{"compound": "Zr3NbC4", "space_group": "R-3m, No. 166", "method": "r2SCAN", "absorption of a small sphere in water (400 to 700 nm) [μm²/μm³]": 12, "absorption of a small sphere in water (700 to 1350 nm) [μm²/μm³]": 8.7}